transition-state theory on optB88-vdW//r2SCAN+rVV10 (no better than guessing on published processes) predicts that the initial uptake of tricarbonyl(trimethylenemethane)ruthenium after the inhibitor trimethoxy(propyl)silane (100 Pa; a full layer wherever it stays) on TiN(111) bearing a full monolayer of O on the next N sites, one third of them capped with H, vs. amorphous SiO2 at 4.1 OH/nm² (precursor at 10 Pa) (remark: r2SCAN+rVV10 missed its lab check on sticking probabilities; first steps on ideal surfaces, not a film's selectivity; one patch of a glass that a learned potential made; the limits are for a further step that takes 1 s or no time; the reference surface relaxed to a lower form; the slab has a lower form; this approach missed its lab check on selectivity) has a lower limit of log10 of the uptake rate on oxidised TiN over that on SiO2 (150 °C) of -15.0, a lower limit of log10 of the uptake rate on oxidised TiN over that on SiO2 (250 °C) of -0.6, a lower limit of log10 of the uptake rate on oxidised TiN over that on SiO2 (350 °C) of -0.3, a upper limit of log10 of the uptake rate on oxidised TiN over that on SiO2 (150 °C) of -11.2, a upper limit of log10 of the uptake rate on oxidised TiN over that on SiO2 (250 °C) of 2.5 and a upper limit of log10 of the uptake rate on oxidised TiN over that on SiO2 (350 °C) of 2.3.